Rb2NiO2 (I4/mmm) by r2SCAN+U => rms displacement at 298 K (Rb, c) 0.140 Å, rms displacement at 298 K (Rb, perpendicular to c) 0.139 Å, rms displacement at 298 K (Ni, c) 0.124 Å, rms displacement at 298 K (Ni, perpendicular to c) 0.130 Å, rms displacement at 298 K (O, c) 0.127 Å, rms displacement at 298 K (O, perpendicular to c) 0.158 Å
hexagonal NiSe (P63/mmc) by r2SCAN meta-GGA => isochoric specific heat at 298 K 0.345 J/(g K)